Simulation summary

pristine Ru(0001), reaction TaCl5 → TaCl4* + Cl* at a full inhibitor layer of aniline (bound by aniline → C6H6N* + ½ H2; 1.9 per nm²), 1.57 nm² supercell | rev-vdW-DF2//r2SCAN+rVV10 (remark: not checked against measurements; the inhibitors move aside, over an unknown barrier) | ΔE$_r$ for forming the adsorbed products from the non-interacting reactants -2.46 eV
the reaction CH3CC* → CH2CC* + H* on Mo(111) | RPBE//rev-vdW-DF2 (remark: not checked against measurements) | ΔE$_{rxn}$ (species adsorbed separately) -0.35 eV
breakdown of CH$_3$C(CH)NC(CH$_3$)(O)O already adsorbed on copper (111) into CH$_3$C(CH)N* and CH$_3$C(O)O* | rev-vdW-DF2 (remark: not checked against measurements) | ΔE$_{rxn}$ (species adsorbed separately) -0.70 eV